Computed values

[DFT (LDA)] Y3ZnAg2 (space group P-3m1, trigonal): DOS near E_F (about ±0.4 eV) = 0.886 states/eV per atom
[mBEEF] Hf3GeN2 (space group P6_3/mmc, hexagonal): DOS near E_F (about ±0.4 eV) = 0.293 states/eV per atom
[DFT (r2SCAN)] WC-type NbN (space group P-6m2), Cu substituting for Nb, 1 in 18: DOS near E_F (about ±0.4 eV) = 0.171 states/eV per atom
[hybrid DFT (HSE06)] Ag2CuAl2 (space group R3m, rhombohedral): DOS near E_F (about ±0.4 eV) = 0.251 states/eV per atom
[vdW-DF-cx] FeCoSn4 (space group I422, tetragonal), neutral Co monovacancy, 24-site supercell: DOS near E_F (about ±0.4 eV) = 0.721 states/eV per atom, spin polarization ratio near the Fermi energy = -32.97 %, total magnetic moment per cell = 9.023 μB, largest local spin magnetic moment μ_spin = 2.080 μB
[r2SCAN+D3(BJ)] Ta9As2Te16 (space group P1, triclinic), mid pair: DOS near E_F (about ±0.4 eV) = 0.356 states/eV per atom
[hybrid DFT (HSE06)] Hf5Ta2C7 (space group C2/m, monoclinic), neutral C monovacancy (site 4 of 4), 42-site supercell: DOS near E_F (about ±0.4 eV) = 0.180 states/eV per atom
[DFT (r2SCAN)] Sc2SiS (space group Cmcm, orthorhombic): DOS near E_F (about ±0.4 eV) = 0.482 states/eV per atom
[DFT (PBEsol)] Cu3Au-type PtNi3, Cu at the Pt position, sublattice concentration 1/8: DOS near E_F (about ±0.4 eV) = 1.491 states/eV per atom, spin polarization ratio near the Fermi energy = -50.17 %, total magnetic moment per cell = 17.46 μB, largest local spin magnetic moment μ_spin = 0.667 μB
[DFT (PBEsol)] Ti3Co (space group C2/m, monoclinic): DOS near E_F (about ±0.4 eV) = 1.227 states/eV per atom
[vdW-DF3-opt1] GaAl2C (space group P6_3/mmc, hexagonal), Si at the Ga position, 5.56% Si substitution: DOS near E_F (about ±0.4 eV) = 0.242 states/eV per atom
[r2SCAN+D3(BJ)] Hf3GeCN (space group P-3m1): DOS near E_F (about ±0.4 eV) = 0.288 states/eV per atom
[DFT (r2SCAN)] Cu10Sn3 (space group P63/m), In substituting for Sn, 1 in 6 (remark: doubtful): DOS near E_F (about ±0.4 eV) = 0.215 states/eV per atom
[N12] Zr3AlCN (space group P-3m1, trigonal), neutral Zr monovacancy (next to 3 C), 36-site supercell: DOS near E_F (about ±0.4 eV) = 0.445 states/eV per atom
[DFT (r2SCAN)] NbMoSe4 (space group R3m, rhombohedral): DOS near E_F (about ±0.4 eV) = 0.391 states/eV per atom
[optB88-vdW] Ni2AuSn4 (space group R-3m, rhombohedral), Pd at the Au position, sublattice concentration 1/4: DOS near E_F (about ±0.4 eV) = 0.376 states/eV per atom
[hybrid DFT (HSE06)] RuAg2Zn5 (space group Fmmm), neutral Ag vacancy, 32-atom cell: DOS near E_F (about ±0.4 eV) = 0.259 states/eV per atom
[vdW-DF-C09] Mo3S3I (space group R-3, rhombohedral), neutral I monovacancy, 28-site supercell: DOS near E_F (about ±0.4 eV) = 0.599 states/eV per atom
[DFT (PBEsol)] delta′-Ti2N (space group I41/amd), Al substituting for Ti, 5% Al: DOS near E_F (about ±0.4 eV) = 0.482 states/eV per atom
[r2SCAN+SOC] ordered LaAg2In0.5Ga1.5 (space group P-4m2, tetragonal): DOS near E_F (about ±0.4 eV) = 0.567 states/eV per atom
[DFT (LDA)] Sc4CNO2 (space group I4/mmm, tetragonal), neutral C monovacancy, 40-site supercell: DOS near E_F (about ±0.4 eV) = 0.225 states/eV per atom
[DFT (LDA)] PtNi2Si3 (space group R3m, rhombohedral), Bi at the Si position (site 1 of 3), sublattice concentration 1/12: DOS near E_F (about ±0.4 eV) = 0.408 states/eV per atom
[DFT (PBEsol)] BaCu2Ga5 (space group C2/m, monoclinic): DOS near E_F (about ±0.4 eV) = 0.317 states/eV per atom
[HSEsol] ZrReSe4, In at the Re position in a sheet, sublattice concentration 1/6: DOS near E_F (about ±0.4 eV) = 0.281 states/eV per atom
[r2SCAN+SOC] ordered SrPd2P1.5Sb0.5 (space group P-4m2, tetragonal), Sn at the Sb position, sublattice concentration 1/4: DOS near E_F (about ±0.4 eV) = 0.479 states/eV per atom
[r2SCAN+SOC] Ta2Nb4C3 (space group Cm, monoclinic), neutral Nb monovacancy (site 1 of 4), 27-site supercell: DOS near E_F (about ±0.4 eV) = 0.436 states/eV per atom
[HSEsol] Zr3S (space group Cmcm, orthorhombic), P at the S position, sublattice concentration 1/6: DOS near E_F (about ±0.4 eV) = 0.457 states/eV per atom
[MS-PBEl] Pt (space group I4/mmm, tetragonal), substitutional Be impurity, sublattice concentration 1/36: DOS near E_F (about ±0.4 eV) = 1.357 states/eV per atom
[r2SCAN+rVV10] CoPd3Se6 (space group R-3, rhombohedral): DOS near E_F (about ±0.4 eV) = 0.486 states/eV per atom
[DFT (PBEsol)] L12 MnNi3, Zn at the Mn position, sublattice concentration 1/8: DOS near E_F (about ±0.4 eV) = 1.169 states/eV per atom, spin polarization ratio near the Fermi energy = 11.98 %, total magnetic moment per cell = 33.2 μB, largest local spin magnetic moment μ_spin = 3.044 μB
[revTPSS] La3PSe2 (space group P-3m1, trigonal): DOS near E_F (about ±0.4 eV) = 0.509 states/eV per atom
[r2SCAN+D3(BJ)] Zr3V2C5 (space group C2/m), Ge substituting for C (next to 3 V and 3 Zr), 1 in 15: DOS near E_F (about ±0.4 eV) = 0.301 states/eV per atom